tau-boride V2Co21B6: calculated and measured properties

### Lattice constant a
| source | value | notes |
|---|---|---|
| DFT-PBE | 10.4 Å | calculated |
| lab | 10.486 Å | Cr23C6 type (tau) |